Calculated properties

Experiment gives BeAl2O4 (Pnma) a band gap of 9.0 eV (approximate value). Within hybrid DFT (HSE06), beryllium aluminate (BeAl₂O₄) (space group #227) is found to have a calculated E_gap of 8.6 eV.
aluminum oxyfluoride (AlOF) (space group #139) was studied in hybrid DFT (HSE06), where its calculated E_gap equals 8.2 eV.
Co₂MnSe₃ (space group #119) was studied in DFT (r2SCAN), where its calculated E_gap equals 0.8 eV.
Cs₂RbMoO₃F₃ (space group #160) was studied in hybrid DFT (HSE06), where its calculated E_gap equals 5.6 eV.
BaCoO₂ (space group #122) was studied in DFT (r2SCAN), where its calculated E_gap equals 1.4 eV.
Within DFT (r2SCAN), KCoO₂ (space group #122) is found to have a calculated E_gap of 0.2 eV.
MnTi₂Cl₆ (space group #15) was studied in r2SCAN+U, where its calculated E_gap equals 2.1 eV.
KBa₄Sb₃O (space group #140) was studied in hybrid DFT (HSE06), where its calculated E_gap equals 1.6 eV.